[a mean-field microkinetic model on r2SCAN+rVV10//rev-vdW-DF2 (worse than guessing on published processes)] three-step thermal ALD process for MoSi2 with a MoO2Br2 dose, a SiHCl3 dose and a H2 dose, in that order, on Mo/Si-terminated tetragonal MoSi2(110), doses: 10 Pa for 2 s then 100 Pa for 10 s then 100 Pa for 10 s, with 5 s purges (remark: this model missed its lab check; some by-products' volatility is assumed; no growth of MoSi2, with solid SiO2 favoured; that may be false, as this functional puts deposition too far uphill): net per-cycle Mo growth at 100 °C = 0.00 atoms/nm², net per-cycle Si growth at 100 °C = 0.00 atoms/nm², net per-cycle Mo growth at 200 °C = 0.00 atoms/nm², net per-cycle Si growth at 200 °C = 0.00 atoms/nm², net per-cycle Mo growth at 300 °C = 0.067 atoms/nm², net per-cycle Si growth at 300 °C = 0.14 atoms/nm²